First-principles data

formula & system & functional & remark & result \\
\hline
S at a Σ = 19 (116)[1-10] symmetric tilt GB in body-centred cubic Mo & one impurity atom per 0.61 nm² & RPBE & only its sign in r2SCAN was checked against measurements & Rice-Wang strengthening energy per solute atom (positive = strengthening, negative = embrittling), solute in its most stable site on either fracture surface -1.67 eV \\
Al_Co substitutional defect at the Σ5 (310)[001] symmetric tilt GB in CoSi2 (fluorite) & one impurity atom per 0.89 nm² & RPBE & not checked against measurements; the host has moments that may be an artifact; the fracture surfaces are metastable & solute-induced change in the work of separation per solute atom in the Rice-Wang model, solute staying where cleavage leaves it (negative = embrittling) -0.62 eV \\
N interstitial at the Σ3 (111)[1-10] symmetric tilt grain boundary in CsCl-type RuAl & one impurity atom per 0.62 nm² & DFT (PBEsol) & not checked against measurements; the fracture surfaces are metastable & Rice-Wang strengthening energy per solute atom (positive = strengthening, negative = embrittling), solute in its most stable site on either fracture surface -2.13 eV \\
Mo at the symmetric [1-210] tilt grain boundary with (10-12) boundary plane in hcp Ru & one impurity atom per 0.69 nm² & RPBE & only its sign in r2SCAN was checked against measurements & Rice-Wang strengthening energy per solute atom (positive = strengthening, negative = embrittling), solute in its most stable site on either fracture surface -0.10 eV \\
Ru(0001)/β-Si3N4(0001) CSL heterointerface containing Cl & 1 solute per 1.58 nm², 25:3 surface unit cell match, twist angle 30°, Si3N4 strain 2.6% and 2.6% & RPBE & the same calculation in r2SCAN missed its lab check; an idealized interface, with no sites tried inside the Si3N4 & change in Griffith work of interfacial separation per solute atom (Rice-Wang, negative if embrittling), solute on the ruthenium fracture surface -3.36 eV \\
Ir(Al) Σ11 (113)/[1-10] symmetric tilt grain boundary, fcc Ir host with Al at the boundary & one impurity atom per 0.86 nm² & DFT (PBEsol) & only its sign in r2SCAN was checked against measurements & solute-induced change in the work of separation per solute atom in the Rice-Wang model, solute staying where cleavage leaves it (negative = embrittling) -0.42 eV \\
Co at the Σ13 (431)[-111] symmetric tilt grain boundary in fcc Cu & one solute atom per 0.98 nm² & r2SCAN meta-GGA & only its sign was checked against measurements & solute-induced change in the work of separation per solute atom in the Rice-Wang model, solute staying where cleavage leaves it (negative = embrittling) 0.23 eV; solute-induced change in work of separation, without solute migration to a more stable surface site 0.04 J/m2 \\
substitutional Cu at the Ni site of the Σ5 (310)[001] symmetric tilt grain boundary in CsCl-type NiAl & one impurity atom per 0.78 nm² & RPBE & not checked against measurements & Rice-Wang strengthening energy per solute atom (positive = strengthening, negative = embrittling), solute in its most stable site on either fracture surface -0.47 eV \\
fluorine at the coincidence-lattice interface of rhodium (111) with the oxygen-terminated (0001) face of α-quartz SiO2 & 1 solute per 0.81 nm², 13:4 surface unit cell match, twist angle 13.9°, SiO2 strain -1.5% and -1.5% & r2SCAN meta-GGA & this method missed its lab check; an idealized interface, with no sites tried inside the SiO2; a lower, rearranged form isn't counted; the host has moments that may be an artifact; the fracture surfaces are metastable; the bare oxygen-rich face may have a lower form & change in Griffith work of interfacial separation per solute atom (Rice-Wang, negative if embrittling), solute on the rhodium fracture surface -2.22 eV; areal change in interface separation energy caused by the solute, solute left on the Rh surface -0.44 J/m2 \\
Cu segregant at the N-terminated Mo(110)/TiN(111) coincidence interface & 1 solute per 0.98 nm², 14:13 surface unit cell match, twist angle 0.8°, TiN strain 0.2% and -2.7% & RPBE & the same calculation in r2SCAN missed its lab check; an idealized interface, with no sites tried inside the TiN; the fracture surfaces are metastable & change in Griffith work of interfacial separation per solute atom (Rice-Wang, negative if embrittling), solute on the molybdenum fracture surface -1.12 eV \\
Nb segregant at the coincidence interface between Mo(110) and β-Si3N4(0001) & 1 solute per 1.05 nm², 15:2 surface unit cell match, twist angle 19.5°, Si3N4 strain 3.6% and 1.5% & RPBE & the same calculation in r2SCAN missed its lab check; an idealized interface, with no sites tried inside the Si3N4; includes a transfer of charge that parted faces wouldn't have & Rice-Wang embrittlement energy per solute atom, signed negative for embrittlers and positive for cohesion enhancers, solute ending up on the Si3N4 fracture surface 0.79 eV \\
Ru at the Σ5 (310)[001] symmetric tilt grain boundary in fcc Rh & one solute atom per 0.91 nm² & RPBE & only its sign in r2SCAN was checked against measurements & Rice-Wang strengthening energy per solute atom (positive = strengthening, negative = embrittling), solute in its most stable site on either fracture surface 0.00 eV \\
interstitial H at the coincidence interface of NiAl(110) with Ta-terminated WC-type TaN(0001) & one solute atom per 1.51 nm², matched at 13:20 surface cells, rotated by 16.1°, TaN strained by 1.5% and -0.6% & r2SCAN meta-GGA & this method missed its lab check; an idealized interface, with no sites tried inside the TaN; the host has moments that may be an artifact; the conductor would break within itself first & Rice-Wang embrittlement energy per solute atom, signed negative for embrittlers and positive for cohesion enhancers, solute ending up on the NiAl fracture surface -0.31 eV; change in Griffith work of interfacial separation due to the solute, per unit area, solute on the NiAl free surface after cleavage -0.03 J/m2 \\
S substituting for Al at the metastable form of the coincidence interface of Al-terminated θ-CuAl2(001) with Ta-terminated WC-type TaN(0001) & one solute atom per 1.08 nm², matched at 3:15 surface cells, rotated by 15°, TaN strained by 0.1% and -3.7% & RPBE & the same calculation in r2SCAN missed its lab check; an idealized interface, with no sites tried inside the TaN; the clean interface may be only metastable; the fracture surfaces are metastable; the conductor would break within itself first & Rice-Wang embrittlement energy per solute atom, signed negative for embrittlers and positive for cohesion enhancers, solute ending up on the TaN fracture surface -3.51 eV \\
Sn solute at the CSL-matched Cu(111)‖Ti(0001) interface & solute coverage 1 atom per 0.66 nm², 4:3 coincidence cell, 30° rotation, Ti strained -0.6% and -0.6% & r2SCAN meta-GGA & this method missed its lab check; an idealized interface, with no sites tried inside the Ti; the conductor would break within itself first & change in Griffith work of interfacial separation per solute atom (Rice-Wang, negative if embrittling), solute on the titanium fracture surface -1.23 eV; areal change in interface separation energy caused by the solute, solute left on the Ti surface -0.30 J/m2 \\